Calculated properties

r²SCAN+rVV10 gives tetragonal (P42/nmc) ZrO₂ co-doped with La on 3.12% and Y on 3.12% of the cation sites, with compensating vacancies on 1.56% of the O sites (zero pressure, one Zr₃₀LaYO₆₃ SQS) an effective coordination number of La of 7.5, a d_mean(La), bond length of 2.438 Å, an effective coordination number of Zr of 6.6, a d_mean(Zr), bond length of 2.153 Å, an effective coordination number of Y of 7.7 and a d_mean(Y), bond length of 2.324 Å. detailed balance with unit sticking on r²SCAN+rVV10//rev-vdW-DF2 predicts that Al(CH₃)F₂ on W(110) (remark: the same calculation in rev-vdW-DF2 missed its lab check on binding energies; some starts fell apart, so it may be short-lived) has a lg(k_des/s⁻¹) at T = 200 °C of -5.9, a lg(k_des/s⁻¹) at T = 300 °C of -1.9 and a lg(k_des/s⁻¹) at T = 400 °C of 0.9. r²SCAN with semicore states gives an O atom (bonded to 2 In and 2 Zn at 2.06 to 2.17 Å) in a-In–Ga–Zn–O with cation ratio In:Ga:Zn = 3:1:1 (pristine structure from quench run 4) (remark: such values missed their lab check; a learned potential made the glass) a ¹⁷O C_Q of 3.37 MHz. r²SCAN with spin–orbit coupling + Boltzmann transport with a constant mean free path predicts that Ni2Ge (Pnma) (r2SCAN structure, axes b < a < c) (remark: not checked against measurements) has a three-axis average of the transverse orbital MR at a field-mean free path product of 100 T nm of 1.7 %, a three-axis average of the transverse orbital MR at a field-mean free path product of 1000 T nm of 34 %, a longitudinal orbital magnetoresistance Δρ/ρ at Bℓ = 100 T nm, averaged over three axes of 0.66 % and a longitudinal orbital magnetoresistance Δρ/ρ at Bℓ = 1000 T nm, averaged over three axes of 11 %. BEEF-vdW on rev-vdW-DF2 geometries predicts that an ordered monolayer of the phosphonic acid C11H25O4P (R-PO(OH)2 → RPO3H* + ½ H2, R = 11-hydroxyundecyl) on bare Mo(110) substrate (packing density 3.58 molecules/nm², 1 per supercell) (remark: not checked against measurements) has an energy of reaction per attached molecule starting from the unfunctionalised substrate and the gas (negative if downhill) of -2.90 eV and a bare-surface work function Φ0 of 4.79 eV. scalar-relativistic ωB97M-V predicts that an isolated Mg⁰–P⁰ atom pair (lowest state found, E(AB) − E(A) − E(B)) (remark: not checked against measurements) has a V(r = 0.4 Å) of 874.4 eV, a V(r = 0.45 Å) of 674.1 eV, a V(r = 0.5 Å) of 521.6 eV, a V(r = 0.6 Å) of 295.3 eV, a V(r = 0.7 Å) of 173.6 eV and a V(r = 0.8 Å) of 107.8 eV. RPBE//rev-vdW-DF2 gives an adlayer of atomic I on Al-terminated θ-CuAl2(001) (1.46 nm² cell) (remark: not checked against measurements) a ΔEf per adsorbate at 0.7 nm^-2 vs. I2(g), mean of -1.45 eV, a ΔEf per adsorbate at 1.4 nm^-2 vs. I2(g), mean of -1.43 eV, a ΔEf per adsorbate at 2.7 nm^-2 vs. I2(g), mean of -1.40 eV, a ΔEf per adsorbate at 4.1 nm^-2 vs. I2(g), mean of -1.37 eV, a ΔEf per adsorbate at 4.8 nm^-2 vs. I2(g), mean of -1.32 eV and a ΔEf per adsorbate at 5.5 nm^-2 vs. I2(g), mean of -1.26 eV. transition-state theory on rev-vdW-DF2//r²SCAN+rVV10 gives the ligand transfer F* + AlCl3 → Cl* + AlFCl2, which hands Cl to a top Si atom (originally bonded to 3 O and 1 F) on α-cristobalite SiO2(101) with 4.9 F per nm² (1.63 nm² cell) (remark: r2SCAN+rVV10 missed its lab check on barriers; a higher saddle may lie on the way; the products lie above the transition state) a lg(r/s⁻¹) per free surface site at 150 °C, starting from the gas at a pressure of 1 Torr of -3.3, a lg(r/s⁻¹) per free surface site at 250 °C, starting from the gas at a pressure of 1 Torr of -2.6, a lg(r/s⁻¹) per free surface site at 350 °C, starting from the gas at a pressure of 1 Torr of -2.0, a common logarithm of the elementary-step rate constant in s⁻¹ at 150 °C, referenced to the adsorbed state of 2.4, a common logarithm of the elementary-step rate constant in s⁻¹ at 250 °C, referenced to the adsorbed state of 4.3 and a common logarithm of the elementary-step rate constant in s⁻¹ at 350 °C, referenced to the adsorbed state of 5.5.